Ga8Sn (I4/mmm), (110) surface, 6.1 Å film by PBEsol (remark: doubtful) => density of states within about 0.2 eV of the Fermi level 0.395 states/eV per atom